| compound | symmetry | system | theory | remark | result |
|---|---|---|---|---|---|
| NaMnO2 | P2/c, no. 13 | under uniaxial strain of +0.75% in the [001] direction | DFT (PBEsol) | - | largest Mn–ligand distance in the first coordination shell 1.919 Å; average Poisson strain -0.152 % |
| NbMn2Te6 | C2/m, no. 12 | (010) biaxial strain, ε = +1.6% | rVV10 | - | largest Mn–ligand distance in the first coordination shell 2.756 Å; strain along the (010) plane normal -0.491 % |
| Ti5CrMn6 | Immm | at 7.5 GPa | r2SCAN meta-GGA | - | largest Mn–ligand distance in the first coordination shell 3.021 Å; change in cell volume -3.308 % |
| AgMnTiS4 | Imma, no. 74 | - | r2SCAN meta-GGA | - | largest Mn–ligand distance in the first coordination shell 2.626 Å |
| Hf2Ti2Mn3Ir | Pmmm, no. 47 | (100) biaxial strain, ε = -0.8% | DFT (PBEsol) | - | largest Mn–ligand distance in the first coordination shell 2.655 Å; strain along the (100) plane normal 0.651 % |
| MnIrO4 | P2/m, no. 10 | (100) biaxial strain, ε = -2% | r²SCAN+rVV10 | doubtful | largest Mn–ligand distance in the first coordination shell 1.919 Å; strain along the (100) plane normal 2.515 % |
| MnVSe3 | P21/m, no. 11 | (001) biaxial strain, ε = +2.25% | r²SCAN+rVV10 | - | largest Mn–ligand distance in the first coordination shell 2.604 Å; strain along the (001) plane normal -1.152 % |
| Fe2CoMn3 | P2/m | at 4 GPa | DFT (PBEsol) | - | largest Mn–ligand distance in the first coordination shell 2.434 Å; change in cell volume -1.401 % |
| CrMn3Ni2 | Amm2, no. 38 | (001) biaxial strain, ε = +1.6% | r2SCAN meta-GGA | - | largest Mn–ligand distance in the first coordination shell 2.511 Å; strain along the (001) plane normal -1.415 % |
| MnFeGe | Pmmn, no. 59 | - | r2SCAN meta-GGA | - | largest Mn–ligand distance in the first coordination shell 3.154 Å |
| Mn2SnPb3 | Fmm2 | - | DFT (PBEsol) | - | largest Mn–ligand distance in the first coordination shell 2.940 Å |
| MnFe | Cmmm, no. 65 | (010) biaxial strain, ε = +2.4% | DFT (PBEsol) | doubtful | largest Mn–ligand distance in the first coordination shell 2.513 Å; strain along the (010) plane normal -2.467 % |
| FeMnNi3 | Cmcm, no. 63 | - | r2SCAN meta-GGA | - | largest Mn–ligand distance in the first coordination shell 2.704 Å |
| MnO2 | Pnnm, no. 58 | (001) biaxial strain, ε = +1% | DFT (PBEsol) | - | largest Mn–ligand distance in the first coordination shell 1.894 Å; strain along the (001) plane normal -0.700 % |
| Mn3Pt4Ni4 | Immm, no. 71 | (001) biaxial strain, ε = -2.25% | DFT (PBEsol) | not the ground state | largest Mn–ligand distance in the first coordination shell 2.859 Å; strain along the (001) plane normal 2.021 % |
| Mn5B2 | C2/c, no. 15 | under uniaxial strain of +3% in the [010] direction | DFT (PBEsol) | - | largest Mn–ligand distance in the first coordination shell 2.126 Å; average Poisson strain -0.919 % |
| Mn3Co2Ni7 | Pmmm, no. 47 | external pressure of 8 GPa | DFT (PBEsol) | - | largest Mn–ligand distance in the first coordination shell 2.461 Å; change in cell volume -3.599 % |
| Mn5In | Cmmm, no. 65 | under uniaxial strain of -1% in the [010] direction | DFT (PBEsol) | - | largest Mn–ligand distance in the first coordination shell 2.716 Å; average Poisson strain 0.330 % |
| Mo6MnFeAl4C4 | Cm, no. 8 | under uniaxial strain of +1.6% in the [010] direction | DFT (PBEsol) | - | largest Mn–ligand distance in the first coordination shell 1.946 Å; average Poisson strain -0.415 % |
| MnFe5PtCo | Amm2, no. 38 | - | DFT (PBEsol) | - | largest Mn–ligand distance in the first coordination shell 3.021 Å |
| Mn4Cu3Al | Immm, no. 71 | external pressure of 3 GPa | r2SCAN meta-GGA | - | largest Mn–ligand distance in the first coordination shell 2.838 Å; change in cell volume -1.405 % |
| MnB4 | Immm, no. 71 | (001) biaxial strain, ε = +1% | DFT (PBEsol) | - | largest Mn–ligand distance in the first coordination shell 2.195 Å; strain along the (001) plane normal -0.156 % |
| MnSn6 | Cmcm, no. 63 | external pressure of 2 GPa | r2SCAN meta-GGA | - | largest Mn–ligand distance in the first coordination shell 3.290 Å; change in cell volume -3.583 % |
| Mn3P | Cmcm, no. 63 | under uniaxial strain of -0.8% in the [010] direction | DFT (PBEsol) | - | largest Mn–ligand distance in the first coordination shell 2.686 Å; average Poisson strain 0.269 % |